LDA+U gives V₂O₅ (#139) a computed band gap of 0.00 eV. Experiment gives V2O5 (Pmmn) a band gap of 2.23 eV.